Computed values

Q: What does r²SCAN give for Cd4TeSe3 (I-42m)?
A: The volumetric mass density is 5.58 g cm⁻³, the signed distance to the hull of all other phases (positive above) is 8 meV atom⁻¹ and the E_coh per atom is 2.48 eV per atom.

Q: What does r²SCAN give for Ag8Hg3PtGe4Te8S8 (C2)?
A: The volumetric mass density is 6.28 g cm⁻³, the signed distance to the hull of all other phases (positive above) is 97 meV atom⁻¹, the E_coh per atom is 2.90 eV per atom and the DOS(EF) is 0.07 per eV per atom.

Task: estimate the PBEsol result for triclinic CrO56P16Zr7 (#2).
Answer: volumetric mass density 2.98 g cm⁻³ and signed distance to the hull of all other phases (positive above) 15 meV atom⁻¹

Experiment gives CuP2 (P21/c) a density of 4.2 g/cm³.
Q: What does r2SCAN+rVV10 give for CuP2 (P21/c)?
A: The volumetric mass density is 4.39 g cm⁻³, the signed distance to the hull of all other phases (positive above) is -27 meV atom⁻¹ and the E_coh per atom is 3.91 eV per atom.

As measured, InS (Pnnm) has a density of 5.18 g/cm³.
Q: What does r2SCAN+rVV10 give for tetragonal InS (#139)?
A: The volumetric mass density is 5.54 g cm⁻³, the signed distance to the hull of all other phases (positive above) is 23 meV atom⁻¹ and the E_coh per atom is 3.55 eV per atom.

Q: What does r2SCAN+U+rVV10 give for murdochite-type Mg6MnO8?
A: The volumetric mass density is 3.75 g cm⁻³ and the signed distance to the hull of all other phases (positive above) is -12 meV atom⁻¹.

Task: estimate the r²SCAN result for La2ZnGaC2 (Cm).
Answer: volumetric mass density 5.92 g cm⁻³, E_coh per atom 5.03 eV per atom and DOS(EF) 0.529 per eV per atom

Task: estimate the r2SCAN+U result for monoclinic FeO8P2Zn2 (#14).
Answer: volumetric mass density 3.83 g cm⁻³ and signed distance to the hull of all other phases (positive above) -4 meV atom⁻¹